{"compound": "F in Ag at 850 K", "method": "r2SCAN meta-GGA", "segregation free energy at grain boundaries (ΔF_seg) [eV]": -0.577, "segregation energy at the most favourable site [eV]": -0.945, "misfit volume ΔV [Å³]": -2.344}
{"compound": "Ir with Ag in solid solution (850 K)", "method": "r2SCAN meta-GGA", "segregation free energy at grain boundaries (ΔF_seg) [eV]": -0.625, "segregation energy at the most favourable site [eV]": -1.073, "misfit volume ΔV [Å³]": 2.342}
{"compound": "Ni with Ca in solid solution (550 K)", "method": "r2SCAN meta-GGA", "segregation free energy at grain boundaries (ΔF_seg) [eV]": -1.521, "segregation energy at the most favourable site [eV]": -1.682, "misfit volume ΔV [Å³]": 11.502}
{"compound": "Ni with Y in solid solution (550 K)", "method": "r2SCAN meta-GGA", "segregation free energy at grain boundaries (ΔF_seg) [eV]": -1.671, "segregation energy at the most favourable site [eV]": -1.848, "misfit volume ΔV [Å³]": 13.609}
{"compound": "Co with In in solid solution (800 K)", "method": "r2SCAN meta-GGA", "segregation free energy at grain boundaries (ΔF_seg) [eV]": -0.870, "segregation energy at the most favourable site [eV]": -1.253, "misfit volume ΔV [Å³]": 8.832}
{"compound": "Ti in Ta at 900 K", "method": "r2SCAN meta-GGA", "segregation free energy at grain boundaries (ΔF_seg) [eV]": -0.387, "segregation energy at the most favourable site [eV]": -0.506, "misfit volume ΔV [Å³]": -1.028}
{"compound": "Mg in Rh at 600 K", "method": "r2SCAN meta-GGA", "segregation free energy at grain boundaries (ΔF_seg) [eV]": -0.333, "segregation energy at the most favourable site [eV]": -0.472, "misfit volume ΔV [Å³]": 1.593}
{"compound": "Ni with Cl in solid solution (750 K)", "method": "r2SCAN meta-GGA", "segregation free energy at grain boundaries (ΔF_seg) [eV]": -1.128, "segregation energy at the most favourable site [eV]": -1.482, "misfit volume ΔV [Å³]": 6.052}